Calculated properties

[DFT-r2SCAN] LiThSbO (P4/nmm): ρ = 7.76 g/cm^3, energy relative to competing phases = -26 meV atom⁻¹, cohesive energy of the solid = 5.39 eV atom⁻¹
[DFT-r2SCAN] rhombohedral Ba4HfO12Ti3 (No. 160): ε∞ = 4.97, lowest optical phonon frequency at Γ = 89 cm⁻¹, frequency of the highest optical mode at the Γ point (LO–TO splitting included) = 768 cm⁻¹, mean polar phonon frequency = 200 cm⁻¹
[strained cells' levels (r2SCAN, without spin-orbit coupling)] In4S3 (Pnnm), temperature: 300, bands: hse06, carriers: electrons, doping: 19: electron deformation potential = 2.0 eV
[DFT-r2SCAN] BOF (Pca21): bulk modulus = 35 GPa
[DFT-r2SCAN] tetragonal Ba3H6ORu (No. 127): cell volume per atom = 15 Å3/atom
[HSEsol] orthorhombic Ge15S8Se28Si3 (No. 25): E_form = -0.3 eV atom⁻¹
[DFT-r2SCAN] tetragonal Pd7S8 (No. 81): cell volume per atom = 18 Å3/atom
[DFT-HSE06] cubic FNSn2Sr6 (No. 225): calculated Eg (direct) = 0.35 eV
[Meep, on r2SCAN] A15 GeMo3: dense-line contrast of the mask = 93.6 %, mask-induced best-focus difference between two pitches = 6.9 nm
[Boltzmann equation in r2SCAN+U] tetragonal Mg7NiO8 (No. 123) (remark: without scattering by spins): ratio of κph along the most conductive direction to that along the least conductive (300 K, Boltzmann equation, r²SCAN+U) = 1.05, lattice thermal conductivity along the least conductive direction at room temperature (BTE, r2SCAN+U) = 33.93 W/(m K), average lattice thermal conductivity at room temperature (r2SCAN+U) = 34.98 W/(m K)
[r2SCAN+U with independent particles and r2SCAN+U's gap, at long wavelengths] monoclinic FeLa2O6Rh (No. 14): zero-frequency birefringence at the independent-particle level = 0.021, index of refraction n(λ → ∞) at the independent-particle level = 2.63
[DFT-HSE06] Ba3LaAlGeO8 (P21): calculated Eg (direct) = 5.67 eV, bandgap calculated with spin–orbit coupling (SOC) = 5.67 eV
[r2SCAN+U] Cu2ThO4 (I41/a): ρ = 8.42 g/cm^3
[r2SCAN+rVV10] Na2S3 (Pnma): pressure derivative of the average refractive index (dn/dP) = 55.74 10⁻³ per GPa, max. stress optical coefficient (SOC) = 62.6 per TPa, maximum M2 (longitudinal acoustic mode) = 194.65 10⁻¹⁵ s³/kg, maximum Brillouin figure of merit n⁷p²/(ρv) = 6897.5 10⁻⁹ m² s/kg
[r2SCAN+rVV10] orthorhombic As2HgSr2 (No. 36), (130)-oriented surface: ionization potential = 3.4 eV
[strained cells' levels (r2SCAN, without spin-orbit coupling)] monoclinic CdCu2S2SiTe2 (No. 5): electron deformation potential = 6.0 eV
[ensemble Monte Carlo (on r2SCAN's valleys corrected by HSE06)] trigonal Li2MgSe2 (No. 164), bands: hse06, direction: fastest, kelvin: 300, field: 100, length: 50 (remark: with couplings borrowed from higher states): electron peak velocity v_peak = 1.34 10⁷ cm/s, E-field to attain 90% of max. electron velocity = 160 kV/cm, threshold field Eth for peak electron velocity = 230 kV/cm, relative decrease in electron velocity between the peak-velocity field and twice that field = 24 %, drift velocity of electrons in an electric field of 100 kV/cm = 0.86 10⁷ cm/s, electron ⟨E⟩ at 100 kV/cm = 0.058 eV
[DFT-r2SCAN] hexagonal PPd (No. 194): calculated VBM–CBM gap = 0.0 eV
[DFT-r2SCAN] trigonal Cd2Mg4S5Se (No. 156): shear modulus G = 19 GPa, modulus of elasticity in tension = 50 GPa
[r2SCAN+D4] orthorhombic ClFGe (No. 62), (201)-oriented surface: surface energy = 0.2 J m-2
[r2SCAN, static, by perturbation theory] 2H ε-GaSe: maximum static SHG coefficient for parallel polarizations = 30.50 pm/V, static powder d_eff = 21.05 pm/V
[DFT-PBEsol] Lu2SnC (R-3m): E_form = -0.6 eV atom⁻¹
[DFT-r2SCAN] orthorhombic MnO5PbTa (No. 55): ρ = 8.15 g/cm^3, energy relative to competing phases = 73 meV atom⁻¹, cohesive energy of the solid = 5.84 eV atom⁻¹
[DFT-r2SCAN] hexagonal AlAs2LiSi7 (No. 186): bulk modulus = 65 GPa